DFT results

DD-RSH-CAM run on ordered AlSb0.125As0.875 in F-43m, I replacing Sb (I_Sb), ordered alloy finished: nearest-neighbour I–Al distance, charge state +2 = 2.80 Å, displacement of I from the lattice site in charge state +2 = 0.02 Å, nearest-neighbour I–Al distance, charge state +1 = 2.83 Å, displacement of I from the lattice site in charge state +1 = 0.01 Å, nearest-neighbour I–Al distance, charge state 0 = 2.76 Å, displacement of I from the lattice site in charge state 0 = 0.06 Å